compound, symmetry, case, method, result
trigonal WMo₂, "P-3m1, No. 164", ε_biax = -0.5% in the (0001) plane, PBEsol, atomic volume 15 Å3/atom
MoSSe, -, "sheet, -1% biaxial strain in its plane", PBE+SOC, computed E_gap 1.6 eV
AuTlAsCl, P3m1, at 3 GPa, rev-vdW-DF2, unit-cell parameter a 4.246 Å; cell parameter along the c axis 7.092 Å; D_calc 7.675 g/cm^3; average nearest-neighbour interatomic distance 2.651 Å; minimum distance from Cl to its nearest neighbors 2.843 Å; first-shell Cl bond distance (max.) 2.843 Å
triclinic ordered Ge₀.₅Si₀.₅SSe, "P1, No. 1", "ordering with P1 symmetry, 67% of pairs unlike", r2SCAN, atomic volume 25 Å3/atom